Computed values

Q: What does PET-OMAD-S (machine-learned potential) give for Na3LiI4 [Pm-3m] (remark: doubtful: the cell and its end members may not have kept one structure)?
A: The ΔH_mix relative to NaI (Fm-3m) and LiI (Fm-3m) is 17.01 meV atom⁻¹.